{"compound": "ordered ReS0.5Se1.5", "system": "two-dimensional crystal", "method": "PW91", "remark": "doubtful", "work function [eV]": 4.17}
{"compound": "MoW2NbSe8", "space_group": "P3m1, trigonal", "method": "DFT (LDA)", "remark": "doubtful: it includes the strain energy of another functional's geometry", "energy of formation [eV per atom]": -0.69}
{"compound": "Na2Sr2CS", "space_group": "P-6", "method": "DFT (PBEsol)", "energy of formation [eV per atom]": -0.24}
{"compound": "IrPt3", "space_group": "P4/mmm", "system": "+3.6% shear strain between [100] and [001]", "method": "DFT (r2SCAN)", "calculated band gap [eV]": 0.00}
{"compound": "TaNb2VO10", "space_group": "Pm", "system": "+1% uniaxial strain along [010]", "method": "DFT (PBEsol)", "hole mass (harmonic mean over directions) [m_e]": 2.321, "energy relative to the unstrained cell [meV/atom]": 0.811, "uniaxial stress, positive in tension [GPa]": 2.197}
{"compound": "CuThNaS3", "space_group": "Cmcm, orthorhombic", "method": "DFT (r2SCAN)", "volume [Å³ per atom]": 22.7}
{"compound": "InScO3", "space_group": "R3c, rhombohedral", "method": "DFT (r2SCAN)", "lowest optical phonon at the zone centre (negative if imaginary) [cm⁻¹]": 145.3}
{"compound": "sodium tetrathioantimonate", "space_group": "I-43m, cubic", "method": "DFT (r2SCAN)", "mean electron mass [electron masses]": 0.86}
{"compound": "hexagonal tungstic oxide", "space_group": "P6/mmm, hexagonal", "system": "ε = +1.6% along [0001], all other strain components zero", "method": "DFT (PBEsol)", "mean distance to the nearest neighbour [Å]": 1.913, "shortest distance from W to its first shell of neighbours [Å]": 1.906, "longest distance from W to its first shell of neighbours [Å]": 1.935}
{"compound": "W7Ta", "space_group": "P2/m, monoclinic", "system": "-1.5% [001] uniaxial strain", "method": "GFN1-xTB (tight binding)", "energy relative to the unstrained cell [meV/atom]": 4.225, "uniaxial stress, positive in tension [GPa]": -5.686}
{"compound": "elemental iron", "space_group": "I4/mmm, tetragonal", "system": "(001) in-plane biaxial strain of +1.6%", "method": "DFT (r2SCAN)", "net moment [μB per atom]": 0.00, "measured": "Fe (bct, I4/mmm): saturation moment per atom 2.2 μB (40 K, 0.8 nm film on MgO(001), Au capped, polarised neutron reflection)"}
{"compound": "Ca2PBr", "space_group": "P-6m2, hexagonal", "method": "DFT (LDA)", "lowest optical phonon at the zone centre (negative if imaginary) [cm⁻¹]": 93.04}